{"formula": "Mg4NSbI2", "sg": "I-4m2", "xc": "SevenNet-0 (machine-learned potential)", "average volume per atom [Å3/atom]": 24.7}